r²SCAN, against HSE06's band edges run on Ag2HgSiSeS3 (space group Cm, #8), tin on the selenium site (SnSe) finished: defect's donor level, below the conduction-band bottom = 0.83 eV, defect's deepest level, from the nearer band edge = 0.51 eV
r²SCAN+rVV10 run on Ba7Pt5 (space group C2/m) finished: shear modulus = 13 GPa, Young's modulus = 35 GPa
r2SCAN run on Rh3Cu5 (space group R-3m) finished: mean energy of a set of vacancies = 1.25 eV
derived from HSE06, and from the study of self-trapping (r²SCAN, with the carrier's self-interaction removed), with any spin-orbit correction run on ZnScGaO4 (zinc scandium gallium oxide) (space group P21/m, #11) finished: computed band gap, with any spin-orbit shift, less the depth of the self-trapped hole's level = 3.03 eV